Simulation summary

Crystal & Symmetry & Case & Functional & Remark & Result & expt. \\
\hline
alpha-quartz SiO2 & #152 & (0001)-oriented surface, 7.3 Å film & LDA & - & ionization potential (IP) 8.8 eV & SiO2 (amorphous): ionisation energy = 9.4 eV \\
breithauptite (NiSb) & P63/mmc & (10-10) surface, 10.2 Å film & LDA & - & E_vac − E_F 4.6 eV & - \\
Sn4TeS3Se4 & #156 & free-standing 2D crystal, 1 layer & r2SCAN & - & hole effective mass (harmonic mean over directions) 0.440 mₑ & - \\
ZrO2 & P42/nmc & (100) surface, 7.2 Å film & HSE06@PBE & - & EA 1.7 eV & ZrO2 (phase not stated): electron affinity = 2.5 eV \\
zinc-blende GaBi & F-43m & (110) surface, 13.4 Å film & PBEsol & - & E_vac − E_F 4.1 eV & - \\
GeSiC2 & P3m1 & neutral C-on-Si antisite (site 2 of 2), 32-atom cell, from the pure elements & PBE+D3(BJ) & doubtful: it includes the strain energy of another functional's geometry & ΔE_f 4.5 eV & - \\
Mg5HgSTe2Se3 & #8 & - & PBE & - & average electron effective mass 0.17 mₑ & - \\
ilmenite-type NaBiO3 & - & (11-20)-oriented surface, 8.4 Å film & HSE06 & - & ionization potential (IP) 8.1 eV & - \\
Ga2AlP2As & #156 & (11-20)-oriented surface, 7.8 Å film & HSE06@PBE & - & ionization potential (IP) 5.7 eV & - \\
ordered Ga0.6Al0.4As & #44 & (100)-oriented surface, 6.1 Å film & SCAN & - & ionization potential (IP) 5.4 eV & - \\
Li2Ga2AlSn & Cm & - & PBE & - & calculated energy gap 0.0 eV & - \\
cubic ScN & - & (001)-oriented surface, 11.3 Å film & WC & - & surface energy γ 1.3 J/m² & - \\
β-Ga2O3 & #12 & (100)-oriented surface, 17.9 Å film & revPBE+D3(BJ) & - & calculated energy gap 2.3 eV & bulk Ga2O3 (β, C2/m): optical gap = 4.7 eV (single crystal, (100) face, UV transmission) \\
CuO & - & free-standing 2D crystal & PBEsol & doubtful & cell length a 3.829 angstrom & - \\
Li5Bi & #155 & - & SevenNet-l3i5 (machine-learned potential) & - & single-crystal elastic constant C44 7.64 GPa & - \\
WO3 & Pm-3m & neutral W vacancy, 32-atom cell & revPBE & - & total spin magnetic moment of the cell 6 μ_B; maximum site-projected spin moment 0.837 μ_B & - \\
orthorhombic LiGaS2 & - & (010)-oriented surface, 15.8 Å film & LDA & - & calculated min. direct gap 2.774 eV & bulk LiGaS2 (Pna21): band gap = 4.15 eV \\
FeCo2 & #187 & (11-20)-oriented surface, 3.7 Å film & r2SCAN & - & E_vac − E_F 4.2 eV & - \\
ordered Hf0.8Zr0.2C & #12 & (100)-oriented surface, 4.7 Å film & PBEsol & - & E_vac − E_F 4.0 eV & - \\
MoRu & #187 & (11-20)-oriented surface, 5.5 Å film & r2SCAN & - & E_vac − E_F 4.4 eV & - \\
HfZrO4 & P21/m & (010) surface, 5.4 Å film & HSE06@PBE & - & ionization potential (IP) 7.8 eV & - \\
chloromagnesite (MgCl2) & - & free-standing 2D crystal, 2 layers & PBE+D3(BJ) & - & ionization potential (IP) 8.2 eV & - \\
SnSi5Ge5C & #8 & - & PBEsol & - & V/N 20 A^3/atom & - \\
Co3Au & Pm-3m & - & PBEsol & - & density of states within about 0.4 eV of the Fermi energy 1.091 states/eV per atom; spin polarization around the Fermi energy -75.54 %; maximum site-projected spin moment 1.786 μ_B & - \\
LiInSnO4 & Pmc21 & - & PBE & - & calculated maximum gap around the Fermi energy 1.876 eV; calculated occupied-unoccupied gap 1.876 eV & - \\
MnP-type NiSi & #62 & (010)-oriented surface, 6.8 Å film & PBE & - & density of states within about 0.2 eV of the Fermi energy 0.409 states/eV per atom & - \\
BaSrHfZrO6 & #82 & (100)-oriented surface, 5.9 Å film & MACE-MPA-0 (machine-learned potential) & - & surface energy γ 0.9 J/m² & - \\
SiC & I4/mmm & neutral Si vacancy, under +2% of biaxial strain in the (001) plane, 32-atom cell & vdW-DF-cx & - & density of states within about 0.4 eV of the Fermi energy 0.252 states/eV per atom & - \\
InAlGa2As3Sb & #8 & - & HSE06 & - & calculated energy gap 1.1 eV & - \\
GaAlPAs & #25 & neutral arsenic-on-aluminum antisite (As_Al) (site 3 of 3), 24-atom cell, from the pure elements & r2SCAN & - & ΔE_f 3.0 eV & - \\
Cs4LiAgV2O8 & #8 & - & PBE & doubtful: it includes the strain energy of another functional's geometry & ΔE_f -2.0 eV per atom & - \\
CrFeTe2 & #164 & (10-10)-oriented surface, 10.4 Å film & PBE & - & E_vac − E_F 4.4 eV & - \\